Calculated properties

Q: What does PBEsol give for a Ge$_3$C(11$\bar{2}$0) slab [P3m1, trigonal] (3.6 Å thick)?
A: The surface energy is 0.48 J/m2.

Task: estimate the PET-OMat-S (machine-learned potential) result for an ordered NiGe$_{0.5}$Si$_{0.5}$(001) slab [P2$_1$, monoclinic] (4.6 Å thick).
Answer: surface energy 0.65 J/m2

Task: estimate the WC result for a B2 LiHg(110) slab (4.6 Å thick) (remark: doubtful: it includes the strain energy of another functional's geometry).
Answer: surface energy 0.64 J/m2

Task: estimate the r²SCAN+SOC result for a Li$_4$Ag$_2$PbBi(11$\bar{2}$0) slab [R3m, rhombohedral] (11.8 Å thick) (remark: doubtful: it includes the strain energy of another functional's geometry).
Answer: surface energy 0.57 J/m2

Q: What does PBE give for an IrCoSi$_4$(101) slab [P4/mmm, tetragonal] (12.8 Å thick)?
A: The surface energy is 1.09 J/m2.

Q: What does PBE give for a CoNiGe$_2$(010) slab [Pmc2$_1$, orthorhombic] (6.0 Å thick)?
A: The surface energy is 1.81 J/m2.

Task: estimate the SevenNet-l3i5+D3(BJ) (machine-learned potential) result for the (100) surface of ZrTiO4 [Pmma] (9.7 Å film).
Answer: surface energy 1.03 J/m2

Q: What does PET-OMat-S (machine-learned potential) give for the (100) face of manganese monoarsenide (MnAs) [Pnma, orthorhombic] (5.4 Å thick)?
A: The surface energy is 1.55 J/m2.

Task: estimate the PBE result for the (010) surface of TiVWN3 [Amm2] (8.5 Å film).
Answer: surface energy 2.81 J/m2

Q: What does LDA give for a KNaGe$_7$(11$\bar{2}$0) slab [P3m1, trigonal] (6.3 Å thick) (remark: doubtful: it includes the strain energy of another functional's geometry)?
A: The surface energy is 0.47 J/m2.

Task: estimate the PET-OMat-S (machine-learned potential) result for a TiMoSi$_2$(010) slab [P2$_1$/m, monoclinic] (4.0 Å thick).
Answer: surface energy 1.82 J/m2

Task: estimate the PET-OMAD-S (machine-learned potential) result for a Na$_2$MgSn(10$\bar{1}$0) slab [P6$_3$/mmc, hexagonal] (4.3 Å thick).
Answer: surface energy 0.53 J/m2